{"formula": "SnAg2MgS4", "sg": "P-42m", "xc": "SCAN", "volume per atom [A^3/atom]": 24}
{"formula": "AgGaGeSe4", "sg": "I-4", "xc": "PBEsol", "volume per atom [A^3/atom]": 24}
{"formula": "TiRhPtCu", "sg": "Pmmm", "case": "at 3 GPa", "xc": "PET-OMat-S (machine-learned potential)", "volume per atom [A^3/atom]": 14}
{"formula": "In3MgBa", "sg": "I-4m2", "xc": "SevenNet-0 (machine-learned potential)", "volume per atom [A^3/atom]": 31}
{"formula": "Pb2H3Br", "sg": "P-3m1", "xc": "r2SCAN", "volume per atom [A^3/atom]": 18}
{"formula": "MoSrS3", "sg": "Pm-3m", "case": "at 6 GPa", "xc": "PBEsol", "volume per atom [A^3/atom]": 20}
{"formula": "RhCu2Al4", "sg": "Cmmm", "xc": "PET-OMat-S (machine-learned potential)", "volume per atom [A^3/atom]": 15}
{"formula": "PbNa2I4", "sg": "Imma", "case": "Imma configuration, 62% heteroatomic pairs", "xc": "r2SCAN", "volume per atom [A^3/atom]": 39}
{"formula": "Hf2Ba3Se7", "sg": "I4/mmm", "xc": "PBEsol", "volume per atom [A^3/atom]": 29}
{"formula": "WSSe", "sg": "P3m1", "case": "P3m1 configuration, 13% heteroatomic pairs", "xc": "HSE06+D3", "volume per atom [A^3/atom]": 19}
{"formula": "AlInSb2", "sg": "R3m", "case": "-2% isotropic strain within the (0001) plane", "xc": "PET-OMAD-S (machine-learned potential)", "volume per atom [A^3/atom]": 31}
{"formula": "Al2PAs", "sg": "P1", "xc": "GFN1-xTB (tight binding)", "volume per atom [A^3/atom]": 21}